Simulation summary

PBE+D3(BJ) gives the Cl_S defect (site 3 of 4) in W2NbS4Se2 (Cm, monoclinic) (12.5% Cl substitution) a unit-cell parameter a of 12.37 Å, a b-axis lattice constant of 3.253 Å, a c lattice constant of 9.626 Å, a ⟨d⟩ from the doped site to its 3 NNs of 2.498 Å and a relative change in mean atomic volume of 0.517 %.